compound; symmetry; system; theory; net spin moment [μB/atom]
TiMoAl4; -; (001) film, about 12 Å thick ({001} on the underlying tetragonal axes); rev-vdW-DF2; 0.00
trigonal VCl3 (vanadium chloride); P-31m; ultrathin sheet, 2L; DFT (r2SCAN); 0.50